Calculated properties

- ZrCl4/AlCl3/H2 thermal ALD of ZrAl3 on Al-terminated D0₂₃ ZrAl3(110), doses: 10 Pa for 2 s then 100 Pa for 10 s then 100 Pa for 10 s, with 5 s purges: a mean-field microkinetic model on rev-vdW-DF2 (worse than guessing on published processes) (remark: this model missed its lab check; etching; that may be false, as this functional puts deposition too far uphill) net Al GPC at 300 °C -2.0 atoms/nm², net Zr GPC at 300 °C -0.68 atoms/nm²
- wurtzite AlN [P63mc], Cl on N's site, net spin 1 μB at charge +1 and 0 μB at charge 0, in a metastable form at charge 0: DD-r²SCAN (remark: such values missed their lab check) vertical optical ionization energy, electron to the conduction band, initial charge state 0 2.01 eV, vertical photoluminescence energy for hole capture at charge 0 4.64 eV
- Bi2Se3 monolayer on a polar α-In2Se3 monolayer, 1×1 on 1×1 cells, the polar layer strained to fit, as the polar layer's dipole switches from away from Bi2Se3 to toward it: optB86b-vdW (remark: not checked against measurements; sensitive to the choice of valence shells) change in areal energy density 1.52 meV Å⁻²
- zinc-blende GaAs [F-43m], As on Ga's site next to Ga on As's site, charge +1, spin 1/2, about Cs symmetry, nucleus: Ga with 4 As at 2.45 to 2.47 Å, 6.17 Å from the atom with the most spin, mean of 2 alike: DD-PBE0 on HSE06 geometries (remark: probably depends on the cell's size; sensitive to the k-mesh; the isotropic part lacks core polarization) gallium-69 contact hyperfine constant 12.7 MHz, ⁶⁹Ga anisotropic hyperfine parameter b (A∥ = a + 2b) 6.23 MHz
- monoclinic ZrO2 [P21/c], N dopant on an O site adjacent to a Hf dopant on a Zr site, charge 0, spin 1/2, on the O site with 3 Zr at a mean 2.09 Å, about C1 symmetry, nucleus: Zr with 6 O at 2.07 to 2.28 Å and 1 N at 2.12 Å, 2.12 Å from the atom with the most spin: DD-PBE0 on HSE06 geometries (remark: this charge is never the stable one) quadrupolar coupling constant of ⁹¹Zr -22.3 MHz, site spin magnetisation (Voronoi-cell integration) 0.006 electrons
- HfB2 [P6/mmm], Si dopant on a B site: RPBE on r²SCAN geometries (remark: not checked against measurements; may not be converged with the cell's size) dissolution energy of Si with elemental bulk Si and B as reference states 2.69 eV
- bare Ir(111), ordered monolayer of the amine C8H19N (R-NH2 → RNH2*, R = octyl), 5.24 molecules per nm², 1 per cell: optB88-vdW on rev-vdW-DF2 geometries (remark: not checked against measurements; a thicker slab probably binds a little more strongly) reaction energy per molecule relative to the uncoated surface and gas-phase molecules (negative = favorable) -1.80 eV
- cubic ZnSe, Se vacancy defect adjacent to a N dopant on a Se site, in its lowest form at each charge: r2SCAN meta-GGA (remark: not checked against measurements) lowest principal value of the defect elastic dipole, q = -1, Fermi energy at the valence-band maximum (expansion positive) -25.2 eV, second-largest principal value of the elastic dipole tensor Pij at q = -1 with the Fermi level at the valence band edge (positive sign for expansion) -25.0 eV, elastic dipole tensor, max. principal value (q = -1, EF at VBM, > 0 for expansion) -15.4 eV
- single W adatom on Sb-substituted Cu(111) (Sb in 1/4 of the top layer): transition-state theory on r²SCAN+rVV10 (remark: not checked against measurements; the adatom is metastable, as it's lower once it enters or rearranges the surface; functionals disagree on its spin; the added element's arrangement is assumed) Γ_hop per path in the easiest direction at 25 °C 440000 s⁻¹, Γ_hop per path in the easiest direction at 100 °C 1.1e+07 s⁻¹, Γ_hop per path in the easiest direction at 250 °C 4.3e+08 s⁻¹, Γ_hop per path in the easiest direction at 400 °C 3.3e+09 s⁻¹
- clean Si(100)-p(2×2) asymmetric-dimer surface after addition of 8.5 F/nm², one impact of a neutral 25 eV Ar atom, incident along the normal, on a line that passes 0.78 Å from F 1.4 Å above the top and 0.24 Å from Si 0.1 Å below the top, slab at 0 K: PBEsol on r²SCAN geometries (remark: not checked against measurements; one trajectory, not a mean) E_final − E_initial (relaxed slab + outgoing species at rest vs. untouched slab + free projectile) 5.59 eV
- Zr diffusion along the coincidence interface of Ru(0001) with Ti-terminated TiN(111), matched at 16:13 surface cells, rotated by 13.9°, TiN strained by 0.3% and 0.3%: RPBE (remark: the same calculation in r2SCAN missed its lab check; an idealized interface) Zr_Ru–V_Ru pair migration barrier along [2-1-10] 2.45 eV, Zr_Ru–V_Ru pair migration barrier along [01-10] 2.45 eV
- baddeleyite-type HfO2, Y dopant on a Hf site adjacent to a Nb dopant on a Hf site, in its lowest form at each charge: HSE06 hybrid DFT (remark: the supercell may bias an open shell's anisotropy; not checked against measurements) lowest principal value of the defect elastic dipole, q = +1, Fermi energy at the valence-band maximum (expansion positive) 3.3 eV, second-largest principal value of the elastic dipole tensor Pij at q = +1 with the Fermi level at the valence band edge (positive sign for expansion) 5.1 eV, elastic dipole tensor, max. principal value (q = +1, EF at VBM, > 0 for expansion) 5.9 eV